- KMoF4 (space group P2_1): r2SCAN maximum local moment m_max 1.65 Bohr magnetons, saturation magnetization 0.00 T, energy of the lowest non-ferromagnetic order relative to the ferromagnetic state -23 meV per magnetic atom
- CuMnRhO4 (space group Imma): r2SCAN maximum local moment m_max 2.76 Bohr magnetons, saturation magnetization 0.48 T, energy of the lowest non-ferromagnetic order relative to the ferromagnetic state 6 meV per magnetic atom; vs experiment: CuMnRhO4 (spinel, Fd-3m): saturation moment per atom = 0.336 μB
- Mo7O(P2O7)6 (space group Pm): r2SCAN+U (remark: the magnetic order is undecided) maximum local moment m_max 1.71 Bohr magnetons, saturation magnetization 0.00 T, energy of the lowest non-ferromagnetic order relative to the ferromagnetic state 0.0 meV per magnetic atom
- Ba2Co4O7 (space group Imm2): r2SCAN+U maximum local moment m_max 2.73 Bohr magnetons, saturation magnetization 0.00 T, energy of the lowest non-ferromagnetic order relative to the ferromagnetic state -80 meV per magnetic atom
- ZrMn2C2 (space group P-3m1): r2SCAN maximum local moment m_max 1.83 Bohr magnetons, saturation magnetization 0.00 T, spin polarization ratio at the Fermi energy (absolute value) 0.0 %, energy of the lowest non-ferromagnetic order relative to the ferromagnetic state -35 meV per magnetic atom
- Fe2Co3IrSi2 (space group P-4m2): r2SCAN maximum local moment m_max 3.16 Bohr magnetons, saturation magnetization 1.45 T, spin polarization ratio at the Fermi energy (absolute value) 20 %, energy of the lowest non-ferromagnetic order relative to the ferromagnetic state 90 meV per magnetic atom
- VF3 (space group Pnma): r2SCAN+U maximum local moment m_max 1.54 Bohr magnetons, saturation magnetization 0.45 T, energy of the lowest non-ferromagnetic order relative to the ferromagnetic state 5 meV per magnetic atom
- VSbO3 (space group R-3): r2SCAN maximum local moment m_max 1.44 Bohr magnetons, saturation magnetization 0.00 T
- EuAsCl (space group Pnma): PBE maximum local moment m_max 6.78 Bohr magnetons, saturation magnetization 0.00 T, energy of the lowest non-ferromagnetic order relative to the ferromagnetic state -7 meV per magnetic atom
- GdFeNi5Si4 (space group Amm2): r2SCAN maximum local moment m_max 7.07 Bohr magnetons, saturation magnetization 0.00 T, spin polarization ratio at the Fermi energy (absolute value) 0.0 %, energy of the lowest non-ferromagnetic order relative to the ferromagnetic state -26 meV per magnetic atom
- K5Ag3F12 (space group R-3): r2SCAN maximum local moment m_max 0.79 Bohr magnetons, saturation magnetization 0.00 T, energy of the lowest non-ferromagnetic order relative to the ferromagnetic state -71 meV per magnetic atom
- Li4IrO5 (space group I4/m): PBE maximum local moment m_max 0.81 Bohr magnetons, saturation magnetization 0.00 T, energy of the lowest non-ferromagnetic order relative to the ferromagnetic state -72 meV per magnetic atom
- TlCrS2 (space group R3m): r2SCAN (remark: the magnetic order is undecided) maximum local moment m_max 2.82 Bohr magnetons, saturation magnetization 0.42 T, energy of the lowest non-ferromagnetic order relative to the ferromagnetic state 1 meV per magnetic atom; vs experiment: TlCrS2 (phase not stated): saturation moment per atom = 0.497 μB (powder, 3 K)
- Cs2MgNiO4 (space group I-4): r2SCAN+U maximum local moment m_max 2.03 Bohr magnetons, saturation magnetization 0.32 T, energy of the lowest non-ferromagnetic order relative to the ferromagnetic state 1 meV per magnetic atom
- ordered Rb0.5K0.5TcCl3 (space group Fm-3m): r2SCAN maximum local moment m_max 3.56 Bohr magnetons, saturation magnetization 0.00 T, energy of the lowest non-ferromagnetic order relative to the ferromagnetic state -309 meV per magnetic atom
- Cs3Co2O5Br (space group P3m1): r2SCAN+U maximum local moment m_max 2.76 Bohr magnetons, saturation magnetization 0.00 T, energy of the lowest non-ferromagnetic order relative to the ferromagnetic state -464 meV per magnetic atom